Compound, Space group, System, Method, Remark, Result, experiment
boron nitride, #42, "2D sheet, 5-layer stack", LAK, doubtful: it includes the strain energy of another functional's geometry, cleavage energy 0.14 J m-2, -
BaFe2PAs, I4mm, "(100) surface, 3.8 Å film", PBEsol, doubtful, VBM depth below vacuum 4.36 eV, -
rock-salt ZrN, Fm-3m, "(001) surface, 15.9 Å film", PBE+rVV10L, -, calculated Eg 0.00 eV, "bulk ZrN (NaCl type, Fm-3m): band gap 0 eV (a metal, no gap)"
IrPd2NiGe2(100) surface, #129, 3.7 Å thick film, PBEsol, -, surface energy 1.63 J m-2, -
Na3AsS2Se2, #4, -, PBEsol, -, electron band mass 0.50 m_0, -
InGaNAs, P3m1, -, PBE, -, lowest zone-centre optic mode frequency (negative when imaginary) 48.30 cm⁻¹, -
Mg3ZnO4, P-43m, -, PBE, -, mean electronic dielectric constant ε∞ 3.357, -
InGaSe2, #8, "2D sheet, 3-layer stack", HSE06@PBE, -, calculated minimum direct energy gap 1.573 eV, -
YSc5N6, #12, "neutral N_i, relative to the pure elements, supercell of 24 atoms", PBE, -, defect formation energy 2.94 eV, -
FeCo4, #139, -, PBE, -, density of states within about 0.2 eV of the Fermi energy 0.953 states/eV per atom; spin polarization around the Fermi energy -65.59 %; GH 85.18 GPa; Young's modulus E in the Hill approximation 223.9 GPa; c11 369.4 GPa; c12 67.18 GPa, -
IrCo3Ni2(10-10) surface, #164, 8.8 Å thick film, vdW-DF-C09, doubtful: it includes the strain energy of another functional's geometry, surface energy 3.05 J m-2, -
YScInN3, #10, -, PBEsol, doubtful, electron band mass 0.46 m_0, -
LiGaS2, R3m, -, PBE, -, a 3.841 Å; unit cell dimension c 19.54 Å, -
Cu2NiSn(100) surface, #31, 4.3 Å thick film, PBEsol, -, density of states within about 0.2 eV of the Fermi energy 0.608 states/eV per atom, -
HfTi2VO8, #6, -, HSE06, -, calculated largest energy gap near the Fermi level 2.877 eV; calculated ε(lowest unoccupied) − ε(highest occupied) 2.877 eV; largest on-site spin moment 0.783 μ_B, -
PdNi, R-3m, "Zn substituting for Ni, 1 in 16", SCAN, -, density of states within about 0.4 eV of the Fermi energy 0.514 states/eV per atom; spin polarization around the Fermi energy -32.54 %; largest on-site spin moment 1.034 μ_B, -
SOD-magnesium monoxide(001) surface, -, 9.4 Å thick film, HSEsol, -, calculated Eg 1.77 eV, "bulk MgO (rock-salt, Fm-3m): band gap 8.0 eV (approximate value)"
Cu3TeS3Cl, #160, "neutral V_Te, 32-site supercell", PBEsol, -, calculated largest energy gap near the Fermi level 0.446 eV; calculated ε(lowest unoccupied) − ε(highest occupied) 0.000 eV, -
TaNbC, #10, -, PBEsol, -, a 4.937 Å; unit cell dimension b 3.102 Å; unit cell dimension c 5.372 Å, -
cadmium metagermanate(11-20) surface, #167, 10.6 Å thick film, LDA, "doubtful: the cells may differ in a second way, such as a distortion that only some of them made, so their differences needn't come from the stated change", surface energy 1.06 J m-2, -
HfZrCl8, #3, -, PET-OMAD-S+D3(BJ) (machine-learned potential), -, mean atomic volume 25.5 Å^3/atom, -
GeBi2Te4, R-3m, "sheet, 1 layer", HSE06, -, calculated Eg 1.39 eV, bulk GeBi2Te4 (R-3m): band gap 0.23 eV
Na3I2Br(11-20) surface, #187, 4.3 Å thick film, HSE06, -, calculated Eg 5.07 eV, -
polar orthorhombic hafnium(IV) oxide, #29, "neutral V_Hf, 24-atom cell, O-rich growth conditions", r2SCAN, doubtful, defect formation energy 5.64 eV, -
ZrSnS4, #156, "P_S (site 4 of 4), site fraction 1/16", PBE+D3(BJ), -, largest on-site spin moment 0.204 μ_B, -
rhombohedral bismuth iron oxide, -, "Pb_Bi, site fraction 1/6", PBE, doubtful, calculated largest energy gap near the Fermi level 0.314 eV; calculated ε(lowest unoccupied) − ε(highest occupied) 0.000 eV, -
InGa2Al3P6, Cm, "neutral Al vacancy (site 3 of 3), 36-atom cell", PBEsol, -, M_tot per cell 0.999 μ_B; largest on-site spin moment 0.187 μ_B, -
Zr2Fe, I4/mcm, "Co substituting for Fe, 1 in 8", PBEsol, -, density of states within about 0.4 eV of the Fermi energy 1.089 states/eV per atom, -
Hf2S3Se, P3m1, "neutral Se vacancy, 24-atom cell", PBEsol, -, largest on-site spin moment 0.001 μ_B, -
LiCaN, #62, -, MACE-MPA-0 (machine-learned potential), -, mean atomic volume 14.2 Å^3/atom, -
zinc-blende GaP, F-43m, "S substituting for P, 1 in 16", PBE, -, substitution energy 0.70 eV, -
Re3Co, -, "thin film exposing the (10-10) face, about 9 Å thick, with molybdenum in place of the outermost rhenium", LDA, -, mean nearest-neighbor separation 2.576 Å; vertical height h between the lowest and highest atoms 7.476 Å; distance from a substituent to the closest unsubstituted atom of the slab 2.544 Å, -